DFT results

According to ωB97M-V/SMD//B3LYP-D4, breaking of the silicon-oxygen (Si-O) bond of Si(CF<sub>3</sub>)(OH)<sub>2</sub>-OSiH<sub>3</sub>, a cluster model of a low-k film or a silane monolayer, by HF in water (associative pathway, 3 additional explicit waters, etchant concentration 1 mol/L) (remark: this method missed its lab check) has a Gibbs energy of the reactant complex relative to the separated reactants (25 °C) of 15.4 kJ/mol, a Gibbs energy of the first transition state relative to the separated reactants (Si-F forms and 2 H transfers, 25 °C) of 29.2 kJ/mol, a Gibbs energy of the first intermediate relative to the separated reactants (adduct, 25 °C) of 8.3 kJ/mol, a Gibbs energy of the second intermediate relative to the separated reactants (adduct, 25 °C) of 27.2 kJ/mol and a Gibbs energy of the product complex relative to the separated reactants (25 °C) of 18.3 kJ/mol.

At the ωB97M-V/SMD//B3LYP-D4 level, the aqueous cleavage of the Ge-Ge bond of Ge(OH)2-Ge on an edge of a ten-atom cage cut from germanium and capped with H, as on a (100) face (a cluster model of germanium) by water (extra explicit H2O: 3, medium: pure water, mechanism: direct with no adduct) (remark: this method missed its lab check) shows a Gibbs energy of the reactant complex relative to the separated reactants (25 °C) of 8.2 kJ/mol, a Gibbs energy of the intermediate relative to the separated reactants (with the bond broken and a new group on the center, 25 °C) of 123.2 kJ/mol, a Gibbs energy of the second transition state relative to the separated reactants (H transfer, 25 °C) of 125.5 kJ/mol and a Gibbs energy of the product complex relative to the separated reactants (25 °C) of 23.7 kJ/mol.

According to LC-ωPBE-D3(BJ)/SMD//B3LYP-D4, the aqueous TaO(OH)<sub>2</sub>-OTaO(OH)<sub>2</sub> + OH⁻ reaction (Ta–O cleavage, Ta<sub>2</sub>O<sub>5</sub> cluster model) (microsolvated by 4 additional H2O, c(etchant) = 1 mol/L, bond hydrolysis) (remark: this method missed its lab check; includes the metal's uptake of water; the metal may hold too few waters; forms with a further bridge, which can be much lower, were left out) has a Gibbs energy of the reactant complex relative to the separated reactants (25 °C) of -146.7 kJ/mol, a Gibbs energy of the transition state relative to the separated reactants (Ta-O breaks, 25 °C) of -90.4 kJ/mol and a Gibbs energy of the product complex relative to the separated reactants (25 °C) of -116.8 kJ/mol.

At the r2SCAN-D4/SMD//B3LYP-D4 level, the Si-Ge bond-breaking step in wet etching of SiGe (modeled by the Si(OH)<sub>3</sub>-Ge(SiH<sub>3</sub>)<sub>3</sub> cluster) by liquid water (microsolvated by 3 additional waters, in pure water, associative channel) (remark: this method missed its lab check) shows a Gibbs energy of the reactant complex relative to the separated reactants (25 °C) of -0.8 kJ/mol, a Gibbs energy of the first intermediate relative to the separated reactants (adduct, 25 °C) of 54.3 kJ/mol, a Gibbs energy of the second transition state relative to the separated reactants (Si-Ge breaks and H transfer, 25 °C) of 48.2 kJ/mol, a Gibbs energy of the second intermediate relative to the separated reactants (with the bond broken and a new group on the center, 25 °C) of 18.8 kJ/mol and a Gibbs energy of the product complex relative to the separated reactants (25 °C) of -67.5 kJ/mol.

At the ωB97M-V/C-PCM//B3LYP-D4 level, the cleavage of the Si–O bond by H<sub>3</sub>PO<sub>4</sub> in water for the SiF<sub>3</sub>-OSi(OH)<sub>3</sub> cluster model of SiO<sub>2</sub> (associative pathway, 6 additional explicit waters, etchant concentration 1 mol/L) (remark: this method missed its lab check) shows a Gibbs energy of the reactant complex relative to the separated reactants (25 °C) of 24.2 kJ/mol, a Gibbs energy of the first intermediate relative to the separated reactants (adduct, 25 °C) of 25.8 kJ/mol, a Gibbs energy of the second transition state relative to the separated reactants (Si-O forms, 25 °C) of 44.3 kJ/mol, a Gibbs energy of the second intermediate relative to the separated reactants (adduct, 25 °C) of 22.2 kJ/mol, a Gibbs energy of the third transition state relative to the separated reactants (H transfer, 25 °C) of 48.8 kJ/mol and a Gibbs energy of the third intermediate relative to the separated reactants (adduct, 25 °C) of 31.6 kJ/mol.

According to ωB97M-V/SMD//B3LYP-D4, the Si-Ge bond-breaking step in wet etching of SiGe (modeled by the Si(GeH<sub>3</sub>)(OH)<sub>2</sub>-GeH<sub>3</sub> cluster) by liquid water (microsolvated by 4 additional waters, in pure water, associative channel) (remark: this method missed its lab check) has a Gibbs energy of the reactant complex relative to the separated reactants (25 °C) of 15.1 kJ/mol, a Gibbs energy of the first transition state relative to the separated reactants (Si-O forms, 25 °C) of 58.4 kJ/mol, a Gibbs energy of the first intermediate relative to the separated reactants (adduct, 25 °C) of 57.8 kJ/mol, a Gibbs energy of the second transition state relative to the separated reactants (Si-Ge breaks and H transfer, 25 °C) of 69.4 kJ/mol, a Gibbs energy of the second intermediate relative to the separated reactants (with the bond broken and a new group on the center, 25 °C) of 49.3 kJ/mol and a Gibbs energy of the product complex relative to the separated reactants (25 °C) of -78.9 kJ/mol.

At the PBE0-D3(BJ)/SMD//B3LYP-D4 level, the oxidative attack of Cl<sub>2</sub> on the Si–Si bond of Si(SiH<sub>3</sub>)(OH)<sub>2</sub>–SiH<sub>3</sub> (a cluster representing silicon) in water (concerted oxidation with 3 additional explicit waters, etchant concentration 1 mol L⁻¹) (remark: this method missed its lab check) shows a Gibbs energy of the reactant complex relative to the separated reactants (25 °C) of 11.4 kJ/mol, a Gibbs energy of the transition state relative to the separated reactants (2 Si-Cl bonds form, Si-Si breaks and Cl-Cl breaks, 25 °C) of 48.0 kJ/mol and a Gibbs energy of the product complex relative to the separated reactants (25 °C) of -395.3 kJ/mol.

At the LC-ωPBE-D3(BJ)/SMD//B3LYP-D4 level, the attack of HF<sub>2</sub>⁻ on Si(OH)<sub>3</sub>-OAl(OH)<sub>2</sub>(H<sub>2</sub>O) (a cluster representing aluminum silicate) that breaks the Si–O bond in water (associative pathway, 3 additional explicit waters, etchant concentration 1 mol/L) (remark: this method missed its lab check; includes the metal's uptake of water; the metal may hold too few waters; forms with a further bridge, which can be much lower, were left out) shows a Gibbs energy of the reactant complex relative to the separated reactants (25 °C) of -22.3 kJ/mol, a Gibbs energy of the first transition state relative to the separated reactants (Si-F forms, 25 °C) of 26.0 kJ/mol and a Gibbs energy of the first intermediate relative to the separated reactants (adduct, 25 °C) of 24.1 kJ/mol.

At the ωB97M-V/SMD//B3LYP-D4 level, the aqueous In(OH)<sub>2</sub>(H<sub>2</sub>O)-AsH<sub>2</sub> + OH⁻ reaction (In–As cleavage, InAs cluster model) (microsolvated by 6 additional H2O, c(etchant) = 1 mol/L, bond hydrolysis) (remark: this method missed its lab check; includes the metal's uptake of water; the metal may hold too few waters) shows a Gibbs energy of the reactant complex relative to the separated reactants (25 °C) of -45.8 kJ/mol, a Gibbs energy of the first transition state relative to the separated reactants (In-As breaks, 25 °C) of 54.1 kJ/mol, a Gibbs energy of the intermediate relative to the separated reactants (with the bond broken and no new group other than water on the metal, 25 °C) of 45.2 kJ/mol, a Gibbs energy of the second transition state relative to the separated reactants (H transfer, 25 °C) of 57.4 kJ/mol and a Gibbs energy of the product complex relative to the separated reactants (25 °C) of -0.2 kJ/mol.

At the ωB97M-V/C-PCM//B3LYP-D4 level, the aqueous cleavage of the Ge-N bond of GeF3-NH2 (a cluster model of the oxidised surface of a nitride of Ge) by acid hydrolysis with H3O⁺ (3 further explicit waters, etchant at 1 mol/L, associative path) (remark: this method missed its lab check) shows a Gibbs energy of the reactant complex relative to the separated reactants (25 °C) of 42.0 kJ/mol, a Gibbs energy of the first transition state relative to the separated reactants (Ge-O forms, 25 °C) of 40.6 kJ/mol, a Gibbs energy of the first intermediate relative to the separated reactants (adduct, 25 °C) of 25.7 kJ/mol, a Gibbs energy of the second intermediate relative to the separated reactants (adduct, 25 °C) of -21.0 kJ/mol, a Gibbs energy of the third transition state relative to the separated reactants (Ge-O forms, 25 °C) of -11.6 kJ/mol and a Gibbs energy of the third intermediate relative to the separated reactants (adduct, 25 °C) of -67.9 kJ/mol.

At the r2SCAN-D4/SMD//B3LYP-D4 level, the aqueous oxidation of the Si-H bond of Si(CH3)3-H (a cluster model of hydrogen-rich SiC or SiCO) by HO2⁻ (with 3 extra water molecules treated explicitly, 1 mol L⁻¹ etchant, oxidation via a multistep mechanism) (remark: this method missed its lab check) shows a Gibbs energy of the reactant complex relative to the separated reactants (25 °C) of 18.7 kJ/mol, a Gibbs energy of the first transition state relative to the separated reactants (Si-O forms and H transfer, 25 °C) of 101.1 kJ/mol, a Gibbs energy of the first intermediate relative to the separated reactants (adduct, 25 °C) of 90.6 kJ/mol, a Gibbs energy of the second transition state relative to the separated reactants (Si-H breaks, 25 °C) of 94.6 kJ/mol, a Gibbs energy of the second intermediate relative to the separated reactants (with the bond broken and a new group on the center, 25 °C) of 26.8 kJ/mol and a Gibbs energy of the third transition state relative to the separated reactants (H-O forms and O-O breaks, 25 °C) of 72.0 kJ/mol.

At the LC-ωPBE-D3(BJ)/SMD//B3LYP-D4 level, the aqueous cleavage of the Ge-Ge bond of GeH-Ge at a corner of a ten-atom cage cut from germanium and capped with H, as on a (111) face (a cluster model of germanium) by F⁻ (with 3 extra water molecules treated explicitly, 1 mol L⁻¹ etchant, direct pathway involving no adduct) (remark: this method missed its lab check) shows a Gibbs energy of the reactant complex relative to the separated reactants (25 °C) of 29.2 kJ/mol, a Gibbs energy of the intermediate relative to the separated reactants (with the bond broken and a new group on the center, 25 °C) of 164.3 kJ/mol, a Gibbs energy of the second transition state relative to the separated reactants (Ge-O forms and H transfer, 25 °C) of 177.6 kJ/mol and a Gibbs energy of the product complex relative to the separated reactants (25 °C) of 94.5 kJ/mol.

At the ωB97M-V/C-PCM//B3LYP-D4 level, the aqueous cleavage of the Si-O bond of Si(OH)F2-OH by F⁻ with NH4⁺ (3 further explicit waters, etchant at 1 mol/L, its parts already together, associative path) (remark: this method missed its lab check) shows a Gibbs energy of the reactant complex relative to the separated reactants (25 °C) of -1.5 kJ/mol, a Gibbs energy of the first transition state relative to the separated reactants (Si-F forms, 25 °C) of 17.9 kJ/mol, a Gibbs energy of the first intermediate relative to the separated reactants (adduct, 25 °C) of -18.2 kJ/mol, a Gibbs energy of the second intermediate relative to the separated reactants (adduct, 25 °C) of 30.7 kJ/mol, a Gibbs energy of the third transition state relative to the separated reactants (Si-O breaks and H transfer, 25 °C) of 36.1 kJ/mol and a Gibbs energy of the product complex relative to the separated reactants (25 °C) of 7.1 kJ/mol.

At the LC-ωPBE-D3(BJ)/SMD//B3LYP-D4 level, Si-H scission by F⁻(aq) (SiGe model cluster: SiH(GeH<sub>3</sub>)(OH)-H) (associative pathway, 3 additional explicit waters, etchant concentration 1 mol/L) (remark: this method missed its lab check) shows a Gibbs energy of the reactant complex relative to the separated reactants (25 °C) of 15.2 kJ/mol, a Gibbs energy of the first intermediate relative to the separated reactants (adduct, 25 °C) of 36.7 kJ/mol, a Gibbs energy of the second intermediate relative to the separated reactants (with the bond broken and a new group on the center, 25 °C) of 87.3 kJ/mol, a Gibbs energy of the third transition state relative to the separated reactants (2 H transfers, 25 °C) of 89.8 kJ/mol and a Gibbs energy of the product complex relative to the separated reactants (25 °C) of -35.9 kJ/mol.

According to r2SCAN-D4/SMD//B3LYP-D4, the wet-etch step in which aqueous H<sub>3</sub>O⁺ breaks the Si-Cl bond of Si(SiH<sub>3</sub>)<sub>3</sub>-Cl (a model cluster for silicon previously etched with a halogen) by acid hydrolysis (1 extra explicit H2O, etchant concentration 1 mol/L, direct, adduct-free) (remark: this method missed its lab check; with so few waters the separated reactants lie too high, so the etchant seems too reactive) has a Gibbs energy of the reactant complex relative to the separated reactants (25 °C) of 35.8 kJ/mol.

At the LC-ωPBE-D3(BJ)/SMD//B3LYP-D4 level, attack by HF(aq) on the SiON model cluster Si(NHSiH<sub>3</sub>)(OSiH<sub>3</sub>)(OH)-OSiH<sub>3</sub> with rupture of the Si–O bond (associative pathway, 3 additional explicit waters, etchant concentration 1 mol/L) (remark: this method missed its lab check) shows a Gibbs energy of the reactant complex relative to the separated reactants (25 °C) of 20.1 kJ/mol.

According to r2SCAN-D4/SMD//B3LYP-D4, the Si-O bond-breaking step in wet etching of SiO<sub>2</sub> (modeled by the SiF<sub>3</sub>-OSiH<sub>3</sub> cluster) by liquid water (1 extra explicit H2O, pure water, associative mechanism) (remark: this method missed its lab check) has a Gibbs energy of the reactant complex relative to the separated reactants (25 °C) of 15.7 kJ/mol, a Gibbs energy of the first intermediate relative to the separated reactants (adduct, 25 °C) of 10.8 kJ/mol, a Gibbs energy of the second transition state relative to the separated reactants (2 H transfers, 25 °C) of 43.6 kJ/mol, a Gibbs energy of the second intermediate relative to the separated reactants (adduct, 25 °C) of 24.5 kJ/mol, a Gibbs energy of the third transition state relative to the separated reactants (Si-O breaks, 25 °C) of 27.7 kJ/mol and a Gibbs energy of the product complex relative to the separated reactants (25 °C) of 16.9 kJ/mol.

At the ωB97M-V/SMD//B3LYP-D4 level, the aqueous oxidation of the Si-B bond of SiH2(OH)-BH3⁻ (a cluster model of boron-doped silicon) by peracetic acid with HF (3 further explicit waters, etchant at 1 mol/L, its parts already together, one-step oxidation) (remark: this method missed its lab check) shows a Gibbs energy of the reactant complex relative to the separated reactants (25 °C) of 15.8 kJ/mol, a Gibbs energy of the transition state relative to the separated reactants (Si-O forms, B-O forms, Si-B breaks and O-O breaks, 25 °C) of 99.3 kJ/mol and a Gibbs energy of the product complex relative to the separated reactants (25 °C) of -477.7 kJ/mol.

At the ωB97M-V/SMD//B3LYP-D4 level, breaking of the Si-O bond in SiF<sub>3</sub>-OAl(OH)<sub>3</sub>⁻ by H<sub>3</sub>PO<sub>4</sub> in aqueous solution, with the anion as a cluster model of a silicate of Al (associative pathway, 3 additional explicit waters, etchant concentration 1 mol/L) (remark: this method missed its lab check; includes the metal's uptake of water; the metal may hold too few waters; forms with a further bridge, which can be much lower, were left out) shows a Gibbs energy of the reactant complex relative to the separated reactants (25 °C) of -10.4 kJ/mol, a Gibbs energy of the first transition state relative to the separated reactants (Si-O forms, 25 °C) of 9.6 kJ/mol, a Gibbs energy of the first intermediate relative to the separated reactants (adduct, 25 °C) of -8.6 kJ/mol, a Gibbs energy of the second intermediate relative to the separated reactants (adduct, 25 °C) of 12.0 kJ/mol, a Gibbs energy of the third transition state relative to the separated reactants (Si-O forms, 25 °C) of 19.2 kJ/mol and a Gibbs energy of the third intermediate relative to the separated reactants (adduct, 25 °C) of -8.2 kJ/mol.

At the r2SCAN-D4/SMD//B3LYP-D4 level, the aqueous cleavage of the Sn-O bond of Sn(CH3)(OH)2-OSn(OH)2CH3 (a cluster model of a tin-oxo resist) by water (helped by NH3) (3 further explicit waters, etchant at 1 mol/L, hydrolysis) (remark: this method missed its lab check; includes the metal's uptake of water; the metal may hold too few waters; forms with a further bridge, which can be much lower, were left out) shows a Gibbs energy of the reactant complex relative to the separated reactants (25 °C) of -45.8 kJ/mol, a Gibbs energy of the transition state relative to the separated reactants (Sn-O breaks, 25 °C) of -14.8 kJ/mol and a Gibbs energy of the product complex relative to the separated reactants (25 °C) of -28.8 kJ/mol.

According to ωB97M-V/C-PCM//B3LYP-D4, Si(SiH<sub>3</sub>)<sub>3</sub>-Br + OH⁻ (Si-Br cleavage in water, cluster model of halogen-etched Si) (with 4 extra water molecules treated explicitly, 1 mol L⁻¹ etchant, direct pathway involving no adduct) (remark: this method missed its lab check) has a Gibbs energy of the reactant complex relative to the separated reactants (25 °C) of 30.7 kJ/mol and a Gibbs energy of the product complex relative to the separated reactants (25 °C) of -95.4 kJ/mol.

At the ωB97M-V/C-PCM//B3LYP-D4 level, In–N bond cleavage in In(OH)F(H<sub>2</sub>O)-NHIn(OH)<sub>2</sub>(H<sub>2</sub>O) (a cluster model of InN) by F⁻ in aqueous solution (plus 3 explicit H2O, etchant conc. 1 M, route beginning with attachment of the incoming group to the metal) (remark: this method missed its lab check; includes the metal's uptake of water; the metal may hold too few waters; forms with a further bridge, which can be much lower, were left out) shows a Gibbs energy of the reactant complex relative to the separated reactants (25 °C) of -61.4 kJ/mol, a Gibbs energy of the first transition state relative to the separated reactants (In-F forms and In-O breaks, 25 °C) of -36.3 kJ/mol, a Gibbs energy of the intermediate relative to the separated reactants (with the bond whole and a new group other than water on the metal, 25 °C) of -72.5 kJ/mol and a Gibbs energy of the product complex relative to the separated reactants (25 °C) of -82.8 kJ/mol.

According to r2SCAN-D4/SMD//B3LYP-D4, the aqueous cleavage of the Si-O bond of Si(C(CH3)3)(CH3)2-OSiH3 (a cluster model of a silylated oxide or low-k film) by H3PO4 (with 3 extra water molecules treated explicitly, 1 mol L⁻¹ etchant, direct pathway involving no adduct) (remark: this method missed its lab check) has a Gibbs energy of the reactant complex relative to the separated reactants (25 °C) of 22.2 kJ/mol, a Gibbs energy of the transition state relative to the separated reactants (Si-O forms, Si-O breaks and 3 H transfers, 25 °C) of 132.3 kJ/mol and a Gibbs energy of the product complex relative to the separated reactants (25 °C) of 8.4 kJ/mol.

According to ωB97M-V/C-PCM//B3LYP-D4, the aqueous cleavage of the Si-O bond of SiF-O at a bridgehead of the cage Si(OSiH2O)3SiH (a cluster model of SiO2) by H3PO4 (associative pathway, 3 additional explicit waters, etchant concentration 1 mol/L) (remark: this method missed its lab check) has a Gibbs energy of the reactant complex relative to the separated reactants (25 °C) of 33.9 kJ/mol, a Gibbs energy of the first transition state relative to the separated reactants (Si-O forms, 25 °C) of 58.2 kJ/mol, a Gibbs energy of the intermediate relative to the separated reactants (adduct, 25 °C) of 47.7 kJ/mol, a Gibbs energy of the second transition state relative to the separated reactants (Si-O breaks and H transfer, 25 °C) of 68.1 kJ/mol and a Gibbs energy of the product complex relative to the separated reactants (25 °C) of 15.0 kJ/mol.